First-principles data

formula, symmetry, case, theory, remark, result
RhPd, P-6m2, on the lattice of PtPd, HSE06, -, spin polarization near the Fermi level -71.01 %; largest atomic spin magnetic moment 1.577 Bohr magnetons
TiAlRu2, C2/m, -, r2SCAN, -, DOS within ~0.4 eV of EF 0.594 states/eV per atom; highest Gamma-point phonon wavenumber of the calculated cell 348.1 cm^-1
trigonal SnSiTe₃, P3̄1m, -, HSEsol, -, DOS within ~0.4 eV of EF 0.294 states/eV per atom
orthorhombic intermetallic Zr₄RuCu, Cmmm, +1% biaxial strain in the (100) plane, r2SCAN, -, DOS within ~0.2 eV of EF 0.601 states/eV per atom; E_strain 2.262 meV atom⁻¹; average in-plane stress (tensile positive) 1.883 GPa
orthorhombic BaAgAuTe₂ (barium silver gold telluride), Cmme, -, PET-OMAD-S (machine-learned potential), -, minimum optical phonon frequency ω_min at the Γ point (imaginary modes negative) -38.37 cm^-1
orthorhombic intermetallic TiWPtAl₃, Amm2, -3% uniaxial strain along [010], PET-MAD-S 1.6 (machine-learned potential), -, volume per atom 15 Å³ per atom
tetragonal ordered Mg₀.₂₅Zn₀.₂₅Hg₀.₅S, I4̄2m, -, PET-OMAD-S (machine-learned potential), -, elastic stiffness constant C44 28.21 GPa; Hill-averaged Poisson ratio 0.359; vL (polycrystal) 3.951 km/s; polycrystalline transverse sound velocity 1.852 km/s; ΘD (elastic) 218.5 K
rhombohedral AgNa₂LaI₆ (silver sodium lanthanum iodide), R3, on the lattice of KNa2LaI6, DD-RSH-CAM, -, computed lowest direct band-gap energy E_dir 5.426 eV
trigonal Ga₂AlBSb₄, P3m1, -, r2SCAN, -, minimum optical phonon frequency ω_min at the Γ point (imaginary modes negative) 40.12 cm^-1
monoclinic intermetallic Ti₁₀CdIn, C2/m, -1% uniaxial strain along [100], PBEsol, without LO-TO splitting, maximum zone-center phonon frequency (no LO-TO splitting) 259 cm^-1
orthorhombic RuC₂ (ruthenium carbide), Immm, -, r2SCAN+rVV10, -, E_form 0.8 eV/atom
tetragonal intermetallic Pt₂Pd₃, I4/mmm, +0.5% biaxial strain in the (110) plane, r2SCAN-L, -, volume per atom 15 Å³ per atom
rhombohedral TlAsF₆, R3̄, +3% biaxial strain in the (11-20) plane, QSGW, -, computed VBM–CBM gap 9.8 eV
orthorhombic AgHS, Aem2, -, PBEsol+D3(BJ), doubtful: it relaxed to a cell whose proportions differ from the given one's by over 8%, volume per atom 16 Å³ per atom
tetragonal Sr₂ZnSe₂F₂, P4̄m2, -, r2SCAN, without LO-TO splitting, maximum zone-center phonon frequency (no LO-TO splitting) 313 cm^-1
rhombohedral Sr₃Bi₂O₈ (strontium bismuth oxide), R3̄m, -, r2SCAN+D3(BJ)-ATM, -, volume per atom 17 Å³ per atom